Sr3In2Sn2 (Immm) | DFT (PBEsol) | formation energy from the elements -0.59 eV per atom
NiCu$_{8}$Ga$_{6}$ (R$\bar{3}$) | PET-OMat-S (machine-learned potential) | formation energy from the elements -0.07 eV per atom
MgZr3Ir2NiAl2 (Amm2) | TM (remark: doubtful: it includes the strain energy of another functional's geometry) | formation energy from the elements -0.66 eV per atom
CoAgCu$_{4}$ (P4mm) | r²SCAN+rVV10 | formation energy from the elements 0.13 eV per atom
Cd$_{2}$Zn$_{2}$TeS$_{3}$ (Cm) | PBEsol+D3(BJ) (remark: doubtful: it includes the strain energy of another functional's geometry) | formation energy from the elements -0.56 eV per atom
SnSiO4 (C2221) | AM05 | formation energy from the elements -2.05 eV per atom
niobium-germanium (Cmcm) | DFT (PBEsol) | formation energy from the elements -0.29 eV per atom
CaC$_{12}$ (P6/mmm), 2D form, 1 monolayer | DFT (LDA) (remark: doubtful: it includes the strain energy of another functional's geometry) | formation energy from the elements -0.02 eV per atom
TaMoSi (Pnma) | optB86b-vdW (remark: doubtful: it includes the strain energy of another functional's geometry) | formation energy from the elements -0.44 eV per atom
Ni$_{3}$Cd$_{4}$ (I4/mmm) | PET-OMat-S (machine-learned potential) | formation energy from the elements 0.05 eV per atom
Ti$_{2}$MoGa$_{2}$ (P4/mbm) | vdW-DF-cx (remark: doubtful: it includes the strain energy of another functional's geometry) | formation energy from the elements -0.35 eV per atom
SrPdP (P6$_{3}$/mmc) | PET-MAD-S 1.6 (machine-learned potential) | formation energy from the elements -1.12 eV per atom
AgAs$_{2}$ (P2$_{1}$/c) | DFT (PBEsol) | formation energy from the elements 0.09 eV per atom
Ag$_{4}$AlGa$_{3}$Te$_{8}$ (Cm) | DFT (r2SCAN) | formation energy from the elements -0.30 eV per atom
Mg3SSe2 (Cc) | DFT (r2SCAN) | formation energy from the elements -1.53 eV per atom
Pu$_{2}$ZnPd$_{3}$ (R$\bar{3}$m) | DFT (PBEsol) | formation energy from the elements -0.65 eV per atom